Calculated properties

W4Mo (R-3m, #166) by LDA => theoretical band gap 0.00 eV